According to r2SCAN-L, Ag₄Au₄Ga₂Sb (space group C2/m, monoclinic) has a ΔEf of -0.02 eV/atom.

According to BEEF-vdW, FeCo₄Ni₈ (space group C2/m, monoclinic) (remark: doubtful: it includes the strain energy of another functional's geometry) has a ΔEf of 0.00 eV/atom.

At the DFT-LDA level, PdF₅ (space group C2/c, monoclinic) shows a ΔEf of -1.37 eV/atom.

At the hybrid DFT (HSE06) level, Sc₂Ru₃Al (space group Cmmm, orthorhombic) (remark: doubtful: it includes the strain energy of another functional's geometry) shows a ΔEf of -0.72 eV/atom.

According to rVV10, a sheet of VSnS4 (space group Pmn21) (1 layer) has a ΔEf of -0.56 eV/atom.

According to rev-vdW-DF2, Sn₄PtS₃Se₇ (space group Cm, monoclinic) (remark: doubtful: it includes the strain energy of another functional's geometry) has a ΔEf of -0.34 eV/atom.

At the rev-vdW-DF2 level, SrPtSb (space group P6̄m2, hexagonal) (remark: doubtful: it includes the strain energy of another functional's geometry) shows a ΔEf of -0.87 eV/atom.

According to DFT (r2SCAN), a two-dimensional structure of Mg₂SeI₂ (space group P3̄m1, trigonal) (1 layer) (remark: doubtful: it includes the strain energy of another functional's geometry) has a ΔEf of -1.38 eV/atom.

At the DFT (r2SCAN) level, TaPtAl (space group F-43m) shows a ΔEf of -0.78 eV/atom.

At the vdW-DF-cx level, InAl3N2P2 (space group P3m1) (remark: doubtful: it includes the strain energy of another functional's geometry) shows a ΔEf of -0.51 eV/atom.

According to DFT (r2SCAN), Zr4Ir4Fe3Co (space group P2/m) has a ΔEf of -0.63 eV/atom.

According to hybrid DFT (HSE06), ScTi₃ (space group Pmmn, orthorhombic) (remark: doubtful: it includes the strain energy of another functional's geometry) has a ΔEf of 0.06 eV/atom.

According to hybrid DFT (HSE06), Pd₆Au₅In (space group Immm, orthorhombic) (remark: doubtful: it includes the strain energy of another functional's geometry) has a ΔEf of -0.31 eV/atom.

According to mBEEF, TaPd₂Cu (space group I4/mmm, tetragonal) (remark: doubtful: it includes the strain energy of another functional's geometry) has a ΔEf of -0.35 eV/atom.

According to PET-MAD-S 1.6 (machine-learned potential), Li₂MgZrSe₂S₂ (space group P2/m, monoclinic) has a ΔEf of -1.61 eV/atom.

According to MS-PBEl, ScCr₅ (space group C2/m, monoclinic) (remark: doubtful: it includes the strain energy of another functional's geometry) has a ΔEf of 0.42 eV/atom.